Computed values

We ran PET-MAD, by classical dynamics on YZr4N4 (space group I4/m, #87) (temperature: 1600) and found that its mean α_L (300–1600 K) from uMLIP molecular dynamics is 9.1 ppm/°C.